Computed values

## am-InGaZnO4, O atom (bonded to 2 In and 2 Zn; 3.26 Å from the defect) at interstitial H (charge +1; as a hydroxyl; nearest metals Ga at 2.3 Å, Zn at 2.5 Å, Zn at 2.5 Å, In at 2.6 Å and Zn at 2.7 Å)
DFT-r2SCAN results
remark: such values missed their lab check; a learned potential made the glass
quadrupole coupling C_Q of ¹⁷O: 3.32 MHz
field-gradient asymmetry η: 0.19